Formula & Symmetry & Method & Remark & Total energy minus that of the R3m configuration in which 100% of pairs are unlike [meV/atom] \\
\hline
Bi2SSeTe & No. 11 & r²SCAN & doubtful: it includes the strain energy of another functional's geometry & 0.184 \\